Calculated properties

When a Ga atom (bonded to 4 O; 2.67 Å from the defect) at interstitial H (charge -1; as a hydroxyl; nearest metals Ga at 2.4 Å, Zn at 2.5 Å, Ga at 2.7 Å, In at 2.9 Å and Zn at 3.0 Å) in amorphous InGaZnO4 of low density (5.53 g/cm³) is calculated with r2SCAN meta-GGA (remark: not checked against measurements; a learned potential made the glass; metals trap two of the electrons, and in HSE06 such forms are almost never as stable as charge +1; includes a lasting rearrangement of the glass; without the cell's charged background, about 0.2 eV higher per unit of positive charge; with the core hole its sign may differ), the Ga 1s binding energy shift in the initial-state approximation, relative to the Ga mean in the pristine film is -0.17 eV and the initial-state gallium 1s core-electron binding energy minus that of the same atom without the defect is -0.07 eV.